Computed values

## tetragonal lithium bismuth sulfide Li<sub>7</sub>BiS<sub>2</sub> (105) surface (I4/mmm)
r²SCAN+rVV10 results
surface energy: 0.57 J/m2

## rhombohedral calcium platinum oxide Ca<sub>4</sub>PtO<sub>6</sub> (12-32) surface (R-3c)
r2SCAN results
surface energy: 1.31 J/m2

## cubic palladium cadmium antimonide PdCdSb (111) surface (F-43m)
r2SCAN results
surface energy: 0.74 J/m2

## MoRe16OsAs42 (Cm), (110) surface
r²SCAN+rVV10 results
surface energy: 1.11 J/m2

## trigonal P<sub>2</sub>O<sub>5</sub> (0001) surface (P321)
r2SCAN results
surface energy: 0.38 J/m2

## orthorhombic tungsten silicide WSi (101) surface (Pnma)
r2SCAN results
surface energy: 2.14 J/m2

## trigonal Cs<sub>3</sub>Y<sub>6</sub>Sb<sub>2</sub>AsTe<sub>6</sub> (2-1-11) surface (P-31m)
r²SCAN+rVV10 results
surface energy: 0.58 J/m2

## trigonal rhodium tungsten oxide Rh<sub>2</sub>WO<sub>6</sub> (11-22) surface (P-31m)
PBEsol results
surface energy: 1.45 J/m2

## trigonal Ca<sub>2</sub>SF<sub>2</sub> (01-11) surface (P-3m1)
r2SCAN results
surface energy: 0.47 J/m2

## cubic Zr-Zn compound Zr<sub>3</sub>Zn<sub>17</sub> (110) surface (Im-3)
r2SCAN results
surface energy: 1.31 J/m2

## (201) tetragonal AuCs2N3 surface (No. 127)
r²SCAN+rVV10 results
surface energy: 0.31 J/m2

## monoclinic NaLaMgTeO<sub>6</sub> (10-1) surface (P2<sub>1</sub>)
r2SCAN results
surface energy: 1.20 J/m2